First-principles data

low-density non-crystalline InGaZnO4 (mass density 5.53 g/cm³), H atom (neighbours Ga at 1.68 Å (which has 3 O), In at 1.92 Å (4 O); nearest O at 2.67 and 2.71 Å) at an O vacancy with one H 3.2 Å away (charge 0; as H on metal; the missing O was bonded to 3 In and 1 Ga; the metals nearest to the vacant site are In at 1.9 Å, Zn at 2.1 Å, In at 2.3 Å, Ga at 3.0 Å and Ga at 3.5 Å) by LAK on r2SCAN geometries (remark: a learned potential made the glass; this form is never the stable one in HSE06) → l = 0 component of the spin population in the atom's PAW augmentation sphere 0.002 electrons